Simulation summary

bare Cu(111), full inhibitor layer of acetone (bound by acetone → C3H5O* + ½ H2), 1.48 nm² cell, 4.7 molecules per nm² by r²SCAN+rVV10 (remark: this method missed its lab check on layers' densities and losses; the full layer is unfavourable at 200 °C and 100 Pa) => mean per-molecule reaction energy (ΔE) -0.20 eV, reaction energy for returning the most weakly bound molecule to the layer -0.14 eV
amorphous HfO2 surface with an OH density of 6.7 nm⁻², full inhibitor layer of trimethoxy(phenyl)silane (bound by SiPh(OMe)3 + H* → SiC8H11O2* + CH4O), lateral cell area 1.19 nm², 2.5 molecules per square nanometre by HSE06-D3(BJ)//r²SCAN+rVV10 (remark: r2SCAN+rVV10 missed its lab check on layers' densities and losses; one patch of a glass that a learned potential made; sensitive to the site) => mean per-molecule reaction energy (ΔE) -1.11 eV, reaction energy for returning the most weakly bound molecule to the layer -0.96 eV
amorphous Al2O3 surface with an OH density of 7.2 nm⁻², full inhibitor layer of butyl(dimethylamino)dimethylsilane (bound by SiMe2(nBu)(NMe2) + H* → SiC6H15* + C2H7N), lateral cell area 1.11 nm², 2.7 molecules per square nanometre by rev-vdW-DF2//r²SCAN+rVV10 (remark: r2SCAN+rVV10 missed its lab check on layers' densities and losses; one patch of a glass that a learned potential made; the slab has a lower form) => mean per-molecule reaction energy (ΔE) -1.08 eV, reaction energy for returning the most weakly bound molecule to the layer -1.05 eV
clean Mo(110), full inhibitor layer of CF3COOH (bound by CF3COOH → C2OF3* + O* + ½ H2), lateral cell area 1.54 nm², 3.9 molecules per square nanometre by rev-vdW-DF2//r²SCAN+rVV10 (remark: r2SCAN+rVV10 missed its lab check on layers' densities and losses; the first product reacted further) => mean per-molecule reaction energy (ΔE) -3.49 eV, reaction energy for returning the most weakly bound molecule to the layer -2.40 eV